Crystal & Symmetry & Functional & Result & measured \\
\hline
SiC & #194 & DFT (PBEsol) & lattice constant a 2.859 Å; lattice constant c 4.743 Å; density 3.966 g/cm³; mean distance to the nearest neighbour 2.032 Å; shortest distance between two atoms 2.032 Å & SiC (phase not stated): density = 3.2 g/cm³ (fiber) \\
Au2S & Pn-3m & DFT (PBE) & lattice constant a 5.325 Å & a = 5.02 Å (Cu2O type, metastable compound) \\